Calculated properties

V₃SnO₈ (Immm) | HSEsol | max. atomic spin moment ms 0.888 μ_B
Pb₄ZnCuO₆ (C2/m), in the Ba₄ZnCuO₆ lattice | r²SCAN | max. atomic spin moment ms 0.564 μ_B
K2TaRuO6 (Fm-3m) | HSE (remark: not the ground state) | max. atomic spin moment ms 2.046 μ_B
K2FeGeTe4 (I-42m) | HSE (remark: doubtful: the cell isn't fully relaxed) | max. atomic spin moment ms 3.575 μ_B